First-principles data

V$_{5}$Fe [Cmmm, no. 65] was studied in HSE03+SOC, where its density of states within about 0.2 eV of the Fermi level equals 0.727 states/eV per atom.

Within r2SCAN, La4P3Se [I4/mmm] is found to have a density of states within about 0.2 eV of the Fermi level of 0.253 states/eV per atom.

Within rev-vdW-DF2, Zn$_{4}$SnTe$_{5}$ [R$\bar{3}$m, no. 166] is found to have a density of states within about 0.2 eV of the Fermi level of 0.292 states/eV per atom.

Within HISS+SOC, ZrCu$_{2}$Ga [Fm$\bar{3}$m, no. 225] (-1.5% [111] uniaxial strain) is found to have a density of states within about 0.2 eV of the Fermi level of 0.224 states/eV per atom, a mean Fermi velocity of 9.812 10⁵ m/s, an energy relative to the unstrained cell of 1.965 meV/atom and a uniaxial stress, positive in tension of -2.988 GPa.

CaGaN [P4/mmm, no. 123] was studied in HSE06, where its density of states within about 0.2 eV of the Fermi level equals 0.245 states/eV per atom and its mean Fermi velocity equals 7.392 10⁵ m/s.

La2AsTe [P4/mmm] was studied in r2SCAN, where its density of states within about 0.2 eV of the Fermi level equals 0.400 states/eV per atom, its mean Fermi velocity equals 6.718 10⁵ m/s, its shear modulus (Hill average) equals 36.11 GPa, its Young's modulus (Hill average) equals 91.40 GPa, its elastic constant C11 equals 111.7 GPa and its elastic constant C12 equals 65.36 GPa.

Within r2SCAN, MnCdSe$_{2}$ [R$\bar{3}$m, no. 166] (at the lattice parameters of MnHgSe$_{2}$) is found to have a density of states within about 0.2 eV of the Fermi level of 0.303 states/eV per atom, a mean Fermi velocity of 4.336 10⁵ m/s, a spin polarisation near the Fermi level of 47.73 % and a largest spin moment on one atom of 3.507 μB.

ZrNb2CN2 [I4/mmm] was studied in HISS, where its density of states within about 0.2 eV of the Fermi level equals 0.319 states/eV per atom.

Within HISS, cubic Laves phase ZrCo$_{2}$ (+1.6% [001] uniaxial strain) is found to have a density of states within about 0.2 eV of the Fermi level of 0.645 states/eV per atom.

Within v2-sregTM, Ba$_{2}$ZnGe [Amm2, no. 38] (at the lattice parameters of Ba$_{2}$SnGe) is found to have a density of states within about 0.2 eV of the Fermi level of 0.906 states/eV per atom and a mean Fermi velocity of 1.933 10⁵ m/s.

Within GW (G0W0@PBEsol), titanium carbide (TiC) [P$\bar{6}$m2, no. 187] is found to have a density of states within about 0.2 eV of the Fermi level of 0.184 states/eV per atom.

Within PBEsol, Ca$_{2}$N$_{2}$S [C2/c, no. 15] is found to have a density of states within about 0.2 eV of the Fermi level of 0.497 states/eV per atom, a shear modulus (Hill average) of 32.97 GPa, a Young's modulus (Hill average) of 83.66 GPa, a Poisson's ratio (Hill average) of 0.269, a longitudinal speed of sound in a polycrystal of 6.139 km/s and a transverse speed of sound in a polycrystal of 3.452 km/s.